First-principles data

| Formula | Space group | System | Theory | Remark | DOS within ~0.4 eV of EF [states/eV per atom] |
|---|---|---|---|---|---|
| NbRh₂Cu | P4/mmm, #123 | - | HSE | - | 0.211 |
| SrRhZnIn | R3m | neutral In-on-Zn antisite, 32-atom cell | SOGGA11 | doubtful: the average over energy may be far from the value at the Fermi level itself, and can even change the other way | 0.561 |